First-principles data

PBEsol run on MnP-type PtGe [Pnma], (210) surface finished: specific surface energy = 1.20 J/m^2
r2SCAN run on Cs2Se2O7 [P21], (001) surface finished: specific surface energy = 0.10 J/m^2
r²SCAN+rVV10 run on Cs8VAs14O3F (1 -1 0) surface [P1] (remark: perhaps lowered by a distortion) finished: specific surface energy = 0.20 J/m^2
r²SCAN+D4 run on As2Te3 (0 2 1) surface [Cmc2_1] finished: specific surface energy = 0.21 J/m^2
r2SCAN run on AgPbSnSbTe4 [Pmmm], (100) surface finished: specific surface energy = 0.24 J/m^2
r2SCAN run on Ca3TbAlTi3O12 (1 0 0) surface [Ibca] finished: specific surface energy = 1.27 J/m^2
r2SCAN run on ScNiCuGa [F-43m], (210) surface, no spin finished: specific surface energy = 1.67 J/m^2
r2SCAN run on Mo2B2O9 (0 0 1) surface [C2] finished: specific surface energy = 0.14 J/m^2
r2SCAN run on CsTi3Bi3 (0 1 1) surface [Immm] (remark: perhaps lowered by a distortion) finished: specific surface energy = 0.28 J/m^2
r2SCAN run on orthorhombic MgSiN2 (1 2 0) surface [Pna2_1] finished: specific surface energy = 2.30 J/m^2
r2SCAN run on Tl2RaGeTe4 (2 1 0) surface [P-42_1c] (remark: perhaps lowered by a distortion) finished: specific surface energy = 0.23 J/m^2
r²SCAN+rVV10 run on Th4AuBi2As (1 1 3) surface [P4/mmm] finished: specific surface energy = 1.04 J/m^2